Computed values

With vdW-DF-cx, we obtain for Zr6MnInBi (P-6) (remark: doubtful: it includes the strain energy of another functional's geometry) an alloy formation enthalpy from the P-62m parent compounds Zr<sub>6</sub>MnIn<sub>2</sub> and Zr<sub>6</sub>MnBi<sub>2</sub> of 3.399 meV atom⁻¹.